Computed values

When Sr2Ca2SbBiO (I4mm) is calculated with SevenNet-l3i5+D3(BJ) (machine-learned potential), the formation energy is -1.67 eV atom⁻¹.
When Mg₂NF (Fd3̄m, No. 227) is calculated with HSE06, the absorption edge at α = 10 μm⁻¹ is 5.294 eV, the spectral reflectance at 589 nm is 9.238 %, the n at 589 nm is 1.873, the extinction coefficient κ (λ = 589 nm) is 0.009, the n at 193 nm is 2.031 and the extinction coefficient κ (λ = 193 nm) is 0.323.
When the (010) surface of Cs₄PtO₄ (C2/m, No. 12) (6.6 Å film) is calculated with LDA, the IP is 1.50 eV.
When Hf substituting for Sc (next to 3 In, 3 Sb and 2 Sc) in Sc10In3Sb3 (P-62m) (1 in 20) is calculated with r2SCAN, the average DOS within approximately ±0.4 eV of the Fermi level is 0.744 states/eV per atom.